Computed values

When In at the fcc Cu Σ5 (310)[001] symmetric tilt GB (Cu-site substitution, d = 1.6 Å from the GB plane, GB area per solute 0.81 nm²) is calculated with DFT (r2SCAN) (remark: this method missed its lab check), the segregation energy from substitutional solution in bulk copper (negative when the solute is bound) is -0.37 eV.